{"formula": "tetragonal NiPdGe", "sg": "P4/nmm", "case": "r2SCAN-optimized geometry", "xc": "PBEsol + Boltzmann transport with a constant mean free path", "remark": "not checked against measurements", "transverse orbital magnetoresistance Δρ/ρ at Bλ = 100 T nm (averaged over three axes) [%]": 1.4, "transverse orbital magnetoresistance Δρ/ρ at Bλ = 1000 T nm (averaged over three axes) [%]": 51, "orbital Δρ∥/ρ0 averaged over three axes at Bℓ = 100 T·nm [%]": 0.97, "orbital Δρ∥/ρ0 averaged over three axes at Bℓ = 1000 T·nm [%]": 31}
{"formula": "orthorhombic LaPtAl", "sg": "Pnma", "case": "structure optimized with r2SCAN, axes chosen so that c > a > b", "xc": "PBEsol + Boltzmann transport with a constant mean free path", "remark": "not checked against measurements", "transverse orbital magnetoresistance Δρ/ρ at Bλ = 100 T nm (averaged over three axes) [%]": 3.7, "transverse orbital magnetoresistance Δρ/ρ at Bλ = 1000 T nm (averaged over three axes) [%]": 89, "orbital Δρ∥/ρ0 averaged over three axes at Bℓ = 100 T·nm [%]": 1.9, "orbital Δρ∥/ρ0 averaged over three axes at Bℓ = 1000 T·nm [%]": 31}
{"formula": "MgZn2-type BaMg2", "case": "r2SCAN-optimized geometry", "xc": "r²SCAN with spin–orbit coupling + Boltzmann transport with a constant mean free path", "remark": "not checked against measurements", "transverse orbital magnetoresistance Δρ/ρ at Bλ = 100 T nm (averaged over three axes) [%]": 4.7, "transverse orbital magnetoresistance Δρ/ρ at Bλ = 1000 T nm (averaged over three axes) [%]": 110, "orbital Δρ∥/ρ0 averaged over three axes at Bℓ = 100 T·nm [%]": 1.2, "orbital Δρ∥/ρ0 averaged over three axes at Bℓ = 1000 T·nm [%]": 15}
{"formula": "LaZn5", "sg": "P6/mmm", "case": "r2SCAN structure", "xc": "r²SCAN + Boltzmann transport with a constant mean free path", "remark": "not checked against measurements", "transverse orbital magnetoresistance Δρ/ρ at Bλ = 100 T nm (averaged over three axes) [%]": 1.9, "transverse orbital magnetoresistance Δρ/ρ at Bλ = 1000 T nm (averaged over three axes) [%]": 43, "orbital Δρ∥/ρ0 averaged over three axes at Bℓ = 100 T·nm [%]": 0.76, "orbital Δρ∥/ρ0 averaged over three axes at Bℓ = 1000 T·nm [%]": 15}
{"formula": "orthorhombic Sc2Os5B4", "sg": "Pbam", "case": "DFT-r2SCAN optimised structure, c0 < a0 < b0", "xc": "HSE06 + Boltzmann transport with a constant mean free path", "remark": "not checked against measurements; its Fermi surface is small, so slight doping could change this greatly", "transverse orbital magnetoresistance Δρ/ρ at Bλ = 100 T nm (averaged over three axes) [%]": 1.6, "transverse orbital magnetoresistance Δρ/ρ at Bλ = 1000 T nm (averaged over three axes) [%]": 84, "orbital Δρ∥/ρ0 averaged over three axes at Bℓ = 100 T·nm [%]": 0.77, "orbital Δρ∥/ρ0 averaged over three axes at Bℓ = 1000 T·nm [%]": 16}
{"formula": "cubic KB6", "sg": "Pm-3m", "case": "r2SCAN-optimized geometry", "xc": "PBEsol + Boltzmann transport with a constant mean free path", "remark": "not checked against measurements", "transverse orbital magnetoresistance Δρ/ρ at Bλ = 100 T nm (averaged over three axes) [%]": 0.55, "transverse orbital magnetoresistance Δρ/ρ at Bλ = 1000 T nm (averaged over three axes) [%]": 16, "orbital Δρ∥/ρ0 averaged over three axes at Bℓ = 100 T·nm [%]": 0.17, "orbital Δρ∥/ρ0 averaged over three axes at Bℓ = 1000 T·nm [%]": 3.1}
{"formula": "hexagonal LuPtSn", "sg": "P-62m", "case": "r2SCAN-optimized geometry", "xc": "HSE06 + Boltzmann transport with a constant mean free path", "remark": "not checked against measurements", "transverse orbital magnetoresistance Δρ/ρ at Bλ = 100 T nm (averaged over three axes) [%]": 0.32, "transverse orbital magnetoresistance Δρ/ρ at Bλ = 1000 T nm (averaged over three axes) [%]": 14, "orbital Δρ∥/ρ0 averaged over three axes at Bℓ = 100 T·nm [%]": 0.11, "orbital Δρ∥/ρ0 averaged over three axes at Bℓ = 1000 T·nm [%]": 3.8}
{"formula": "Zr3Au2Al", "sg": "Fd-3m", "case": "r2SCAN structure", "xc": "HSE06 + Boltzmann transport with a constant mean free path", "remark": "not checked against measurements", "transverse orbital magnetoresistance Δρ/ρ at Bλ = 100 T nm (averaged over three axes) [%]": 6.8, "transverse orbital magnetoresistance Δρ/ρ at Bλ = 1000 T nm (averaged over three axes) [%]": 130, "orbital Δρ∥/ρ0 averaged over three axes at Bℓ = 100 T·nm [%]": 4.4, "orbital Δρ∥/ρ0 averaged over three axes at Bℓ = 1000 T·nm [%]": 51}
{"formula": "hexagonal YZnSn", "sg": "P6_3/mmc", "case": "r2SCAN-optimized geometry", "xc": "HSE06 + Boltzmann transport with a constant mean free path", "remark": "not checked against measurements", "transverse orbital magnetoresistance Δρ/ρ at Bλ = 100 T nm (averaged over three axes) [%]": 2.0, "transverse orbital magnetoresistance Δρ/ρ at Bλ = 1000 T nm (averaged over three axes) [%]": 55, "orbital Δρ∥/ρ0 averaged over three axes at Bℓ = 100 T·nm [%]": 0.58, "orbital Δρ∥/ρ0 averaged over three axes at Bℓ = 1000 T·nm [%]": 5.5}
{"formula": "monoclinic Li2Ta3N5", "sg": "C2/m", "case": "structure optimized with r2SCAN, axes chosen so that a > c > b", "xc": "r²SCAN with spin–orbit coupling + Boltzmann transport with a constant mean free path", "remark": "not checked against measurements", "transverse orbital magnetoresistance Δρ/ρ at Bλ = 100 T nm (averaged over three axes) [%]": 1.9, "transverse orbital magnetoresistance Δρ/ρ at Bλ = 1000 T nm (averaged over three axes) [%]": 50, "orbital Δρ∥/ρ0 averaged over three axes at Bℓ = 100 T·nm [%]": 0.56, "orbital Δρ∥/ρ0 averaged over three axes at Bℓ = 1000 T·nm [%]": 12}
{"formula": "orthorhombic CaRh2B2", "sg": "Fddd", "case": "r2SCAN-relaxed structure, a < b < c", "xc": "r²SCAN with spin–orbit coupling + Boltzmann transport with a constant mean free path", "remark": "not checked against measurements", "transverse orbital magnetoresistance Δρ/ρ at Bλ = 100 T nm (averaged over three axes) [%]": 2.1, "transverse orbital magnetoresistance Δρ/ρ at Bλ = 1000 T nm (averaged over three axes) [%]": 70, "orbital Δρ∥/ρ0 averaged over three axes at Bℓ = 100 T·nm [%]": 0.66, "orbital Δρ∥/ρ0 averaged over three axes at Bℓ = 1000 T·nm [%]": 15}
{"formula": "Lu2Au2In", "sg": "P4/mbm", "case": "r2SCAN structure", "xc": "HSE06 + Boltzmann transport with a constant mean free path", "remark": "not checked against measurements", "transverse orbital magnetoresistance Δρ/ρ at Bλ = 100 T nm (averaged over three axes) [%]": 3.0, "transverse orbital magnetoresistance Δρ/ρ at Bλ = 1000 T nm (averaged over three axes) [%]": 61, "orbital Δρ∥/ρ0 averaged over three axes at Bℓ = 100 T·nm [%]": 2.2, "orbital Δρ∥/ρ0 averaged over three axes at Bℓ = 1000 T·nm [%]": 29}
{"formula": "CsCl-type IrAl", "case": "r2SCAN-optimized geometry", "xc": "LAK + Boltzmann transport with a constant mean free path", "remark": "not checked against measurements", "transverse orbital magnetoresistance Δρ/ρ at Bλ = 100 T nm (averaged over three axes) [%]": 1.5, "transverse orbital magnetoresistance Δρ/ρ at Bλ = 1000 T nm (averaged over three axes) [%]": 47, "orbital Δρ∥/ρ0 averaged over three axes at Bℓ = 100 T·nm [%]": 0.17, "orbital Δρ∥/ρ0 averaged over three axes at Bℓ = 1000 T·nm [%]": 2.7}
{"formula": "C15 LaPt2", "sg": "Fd-3m", "case": "r2SCAN-optimized geometry", "xc": "HSE06 + Boltzmann transport with a constant mean free path", "remark": "not checked against measurements", "transverse orbital magnetoresistance Δρ/ρ at Bλ = 100 T nm (averaged over three axes) [%]": 1.7, "transverse orbital magnetoresistance Δρ/ρ at Bλ = 1000 T nm (averaged over three axes) [%]": 65, "orbital Δρ∥/ρ0 averaged over three axes at Bℓ = 100 T·nm [%]": 0.58, "orbital Δρ∥/ρ0 averaged over three axes at Bℓ = 1000 T·nm [%]": 14}
{"formula": "orthorhombic RbC8", "sg": "Fddd", "case": "r2SCAN-relaxed structure, a < b < c", "xc": "PBEsol + Boltzmann transport with a constant mean free path", "remark": "not checked against measurements", "transverse orbital magnetoresistance Δρ/ρ at Bλ = 100 T nm (averaged over three axes) [%]": 1.6, "transverse orbital magnetoresistance Δρ/ρ at Bλ = 1000 T nm (averaged over three axes) [%]": 52, "orbital Δρ∥/ρ0 averaged over three axes at Bℓ = 100 T·nm [%]": 0.94, "orbital Δρ∥/ρ0 averaged over three axes at Bℓ = 1000 T·nm [%]": 27}
{"formula": "tetragonal ZrNi2Al5", "sg": "I4/mmm", "case": "r2SCAN-optimized geometry", "xc": "r²SCAN with spin–orbit coupling + Boltzmann transport with a constant mean free path", "remark": "not checked against measurements", "transverse orbital magnetoresistance Δρ/ρ at Bλ = 100 T nm (averaged over three axes) [%]": 1.4, "transverse orbital magnetoresistance Δρ/ρ at Bλ = 1000 T nm (averaged over three axes) [%]": 42, "orbital Δρ∥/ρ0 averaged over three axes at Bℓ = 100 T·nm [%]": 0.54, "orbital Δρ∥/ρ0 averaged over three axes at Bℓ = 1000 T·nm [%]": 16}
{"formula": "cubic ZrOs", "sg": "Pm-3m", "case": "r2SCAN-optimized geometry", "xc": "LAK + Boltzmann transport with a constant mean free path", "remark": "not checked against measurements", "transverse orbital magnetoresistance Δρ/ρ at Bλ = 100 T nm (averaged over three axes) [%]": 1.2, "transverse orbital magnetoresistance Δρ/ρ at Bλ = 1000 T nm (averaged over three axes) [%]": 51, "orbital Δρ∥/ρ0 averaged over three axes at Bℓ = 100 T·nm [%]": 0.18, "orbital Δρ∥/ρ0 averaged over three axes at Bℓ = 1000 T·nm [%]": 2.3}
{"formula": "Lu2Pd2Pb", "sg": "P4/mbm", "case": "r2SCAN structure", "xc": "r²SCAN + Boltzmann transport with a constant mean free path", "remark": "not checked against measurements", "transverse orbital magnetoresistance Δρ/ρ at Bλ = 100 T nm (averaged over three axes) [%]": 1.5, "transverse orbital magnetoresistance Δρ/ρ at Bλ = 1000 T nm (averaged over three axes) [%]": 36, "orbital Δρ∥/ρ0 averaged over three axes at Bℓ = 100 T·nm [%]": 0.64, "orbital Δρ∥/ρ0 averaged over three axes at Bℓ = 1000 T·nm [%]": 9.2}
{"formula": "orthorhombic Pd3Be", "sg": "Cmcm", "case": "r²SCAN geometry, a < c < b setting", "xc": "r²SCAN + Boltzmann transport with a constant mean free path", "remark": "not checked against measurements", "transverse orbital magnetoresistance Δρ/ρ at Bλ = 100 T nm (averaged over three axes) [%]": 1.5, "transverse orbital magnetoresistance Δρ/ρ at Bλ = 1000 T nm (averaged over three axes) [%]": 34, "orbital Δρ∥/ρ0 averaged over three axes at Bℓ = 100 T·nm [%]": 0.80, "orbital Δρ∥/ρ0 averaged over three axes at Bℓ = 1000 T·nm [%]": 16}
{"formula": "NiPdTe", "sg": "Pnma", "case": "r2SCAN structure, axes b < c < a", "xc": "HSE06 + Boltzmann transport with a constant mean free path", "remark": "not checked against measurements", "transverse orbital magnetoresistance Δρ/ρ at Bλ = 100 T nm (averaged over three axes) [%]": 2.7, "transverse orbital magnetoresistance Δρ/ρ at Bλ = 1000 T nm (averaged over three axes) [%]": 51, "orbital Δρ∥/ρ0 averaged over three axes at Bℓ = 100 T·nm [%]": 1.9, "orbital Δρ∥/ρ0 averaged over three axes at Bℓ = 1000 T·nm [%]": 32}
{"formula": "hexagonal Zr5Pb3Te", "sg": "P6_3/mcm", "case": "r2SCAN-optimized geometry", "xc": "PBEsol + Boltzmann transport with a constant mean free path", "remark": "not checked against measurements", "transverse orbital magnetoresistance Δρ/ρ at Bλ = 100 T nm (averaged over three axes) [%]": 3.2, "transverse orbital magnetoresistance Δρ/ρ at Bλ = 1000 T nm (averaged over three axes) [%]": 110, "orbital Δρ∥/ρ0 averaged over three axes at Bℓ = 100 T·nm [%]": 1.5, "orbital Δρ∥/ρ0 averaged over three axes at Bℓ = 1000 T·nm [%]": 35}
{"formula": "Mn5Si3-type Zr5Si3", "case": "r2SCAN-optimized geometry", "xc": "PBEsol + Boltzmann transport with a constant mean free path", "remark": "not checked against measurements", "transverse orbital magnetoresistance Δρ/ρ at Bλ = 100 T nm (averaged over three axes) [%]": 1.6, "transverse orbital magnetoresistance Δρ/ρ at Bλ = 1000 T nm (averaged over three axes) [%]": 35, "orbital Δρ∥/ρ0 averaged over three axes at Bℓ = 100 T·nm [%]": 0.60, "orbital Δρ∥/ρ0 averaged over three axes at Bℓ = 1000 T·nm [%]": 9.6}
{"formula": "Heusler YAu2In", "case": "r2SCAN-optimized geometry", "xc": "PBEsol + Boltzmann transport with a constant mean free path", "remark": "not checked against measurements", "transverse orbital magnetoresistance Δρ/ρ at Bλ = 100 T nm (averaged over three axes) [%]": 1.6, "transverse orbital magnetoresistance Δρ/ρ at Bλ = 1000 T nm (averaged over three axes) [%]": 47, "orbital Δρ∥/ρ0 averaged over three axes at Bℓ = 100 T·nm [%]": 1.0, "orbital Δρ∥/ρ0 averaged over three axes at Bℓ = 1000 T·nm [%]": 17}
{"formula": "β-Sr2GeN2", "case": "r2SCAN-relaxed structure, a < b < c", "xc": "PBEsol + Boltzmann transport with a constant mean free path", "remark": "not checked against measurements; its Fermi surface is small, so slight doping could change this greatly", "transverse orbital magnetoresistance Δρ/ρ at Bλ = 100 T nm (averaged over three axes) [%]": 11, "transverse orbital magnetoresistance Δρ/ρ at Bλ = 1000 T nm (averaged over three axes) [%]": 220, "orbital Δρ∥/ρ0 averaged over three axes at Bℓ = 100 T·nm [%]": 5.9, "orbital Δρ∥/ρ0 averaged over three axes at Bℓ = 1000 T·nm [%]": 44}
{"formula": "K", "sg": "Cmcm", "case": "r2SCAN structure, axes a < b < c", "xc": "PBEsol + Boltzmann transport with a constant mean free path", "remark": "not checked against measurements; in the main functional it relaxed into a higher symmetry", "transverse orbital magnetoresistance Δρ/ρ at Bλ = 100 T nm (averaged over three axes) [%]": 0.60, "transverse orbital magnetoresistance Δρ/ρ at Bλ = 1000 T nm (averaged over three axes) [%]": 8.3, "orbital Δρ∥/ρ0 averaged over three axes at Bℓ = 100 T·nm [%]": 0.005, "orbital Δρ∥/ρ0 averaged over three axes at Bℓ = 1000 T·nm [%]": 0.014}
{"formula": "α-AuSe", "case": "structure optimized with r2SCAN, axes chosen so that a > c > b", "xc": "r²SCAN + Boltzmann transport with a constant mean free path", "remark": "not checked against measurements; without dispersion, so weakly bound layers or chains may lie too far apart", "transverse orbital magnetoresistance Δρ/ρ at Bλ = 100 T nm (averaged over three axes) [%]": 1.3, "transverse orbital magnetoresistance Δρ/ρ at Bλ = 1000 T nm (averaged over three axes) [%]": 97, "orbital Δρ∥/ρ0 averaged over three axes at Bℓ = 100 T·nm [%]": 0.35, "orbital Δρ∥/ρ0 averaged over three axes at Bℓ = 1000 T·nm [%]": 6.4}
{"formula": "monoclinic AgCuO2", "sg": "C2/m", "case": "structure optimized with r2SCAN, axes chosen so that a > c > b", "xc": "r²SCAN with spin–orbit coupling + Boltzmann transport with a constant mean free path", "remark": "not checked against measurements; its Fermi surface is small, so slight doping could change this greatly; it has a gap, or nearly one, in some functional, so may be no metal; the lattice has imaginary phonons at 295 K in one or more functionals", "transverse orbital magnetoresistance Δρ/ρ at Bλ = 100 T nm (averaged over three axes) [%]": 2.1, "transverse orbital magnetoresistance Δρ/ρ at Bλ = 1000 T nm (averaged over three axes) [%]": 100, "orbital Δρ∥/ρ0 averaged over three axes at Bℓ = 100 T·nm [%]": 0.60, "orbital Δρ∥/ρ0 averaged over three axes at Bℓ = 1000 T·nm [%]": 17}
{"formula": "trigonal Li7Pb2", "sg": "P-3m1", "case": "r2SCAN-optimized geometry", "xc": "r²SCAN + Boltzmann transport with a constant mean free path", "remark": "not checked against measurements", "transverse orbital magnetoresistance Δρ/ρ at Bλ = 100 T nm (averaged over three axes) [%]": 1.7, "transverse orbital magnetoresistance Δρ/ρ at Bλ = 1000 T nm (averaged over three axes) [%]": 50, "orbital Δρ∥/ρ0 averaged over three axes at Bℓ = 100 T·nm [%]": 0.60, "orbital Δρ∥/ρ0 averaged over three axes at Bℓ = 1000 T·nm [%]": 11}
{"formula": "cubic LaPd3S4", "sg": "Pm-3n", "case": "r2SCAN-optimized geometry", "xc": "PBEsol + Boltzmann transport with a constant mean free path", "remark": "not checked against measurements", "transverse orbital magnetoresistance Δρ/ρ at Bλ = 100 T nm (averaged over three axes) [%]": 2.9, "transverse orbital magnetoresistance Δρ/ρ at Bλ = 1000 T nm (averaged over three axes) [%]": 66, "orbital Δρ∥/ρ0 averaged over three axes at Bℓ = 100 T·nm [%]": 1.6, "orbital Δρ∥/ρ0 averaged over three axes at Bℓ = 1000 T·nm [%]": 19}
{"formula": "C14 MoBe2", "sg": "P6_3/mmc", "case": "r2SCAN-optimized geometry", "xc": "PBEsol + Boltzmann transport with a constant mean free path", "remark": "not checked against measurements", "transverse orbital magnetoresistance Δρ/ρ at Bλ = 100 T nm (averaged over three axes) [%]": 2.7, "transverse orbital magnetoresistance Δρ/ρ at Bλ = 1000 T nm (averaged over three axes) [%]": 61, "orbital Δρ∥/ρ0 averaged over three axes at Bℓ = 100 T·nm [%]": 1.1, "orbital Δρ∥/ρ0 averaged over three axes at Bℓ = 1000 T·nm [%]": 19}
{"formula": "hexagonal Zr5AgSb3", "sg": "P6_3/mcm", "case": "r2SCAN-optimized geometry", "xc": "HSE06 + Boltzmann transport with a constant mean free path", "remark": "not checked against measurements", "transverse orbital magnetoresistance Δρ/ρ at Bλ = 100 T nm (averaged over three axes) [%]": 3.3, "transverse orbital magnetoresistance Δρ/ρ at Bλ = 1000 T nm (averaged over three axes) [%]": 62, "orbital Δρ∥/ρ0 averaged over three axes at Bℓ = 100 T·nm [%]": 1.4, "orbital Δρ∥/ρ0 averaged over three axes at Bℓ = 1000 T·nm [%]": 21}
{"formula": "hexagonal LaPdHg", "sg": "P-62m", "case": "r2SCAN-optimized geometry", "xc": "r²SCAN + Boltzmann transport with a constant mean free path", "remark": "not checked against measurements", "transverse orbital magnetoresistance Δρ/ρ at Bλ = 100 T nm (averaged over three axes) [%]": 2.8, "transverse orbital magnetoresistance Δρ/ρ at Bλ = 1000 T nm (averaged over three axes) [%]": 67, "orbital Δρ∥/ρ0 averaged over three axes at Bℓ = 100 T·nm [%]": 1.3, "orbital Δρ∥/ρ0 averaged over three axes at Bℓ = 1000 T·nm [%]": 26}